Calculated properties

r2SCAN meta-GGA run on Y3Zr3Rh9Si2 (space group P-62m) finished: shortest Rh–Si distance = 2.41 Å, shortest Zr–Rh distance = 2.67 Å, shortest Y–Si distance = 2.97 Å
r2SCAN+rVV10 run on TlScSnTe3 (space group P21/m) finished: tin electric field gradient (Vzz) = -7.89 ×10²¹ V/m², η of the EFG at Sn = 0.76
r2SCAN meta-GGA run on MnP-type ruthenium arsenide finished: average Bader charge of Ru = 0.05 e, average Bader charge of As = -0.05 e
r2SCAN meta-GGA run on TiVFe (space group Cmcm) finished: bulk resistivity times mean free path along the axis where the product is largest = 21.0 ×10⁻¹⁶ Ω m²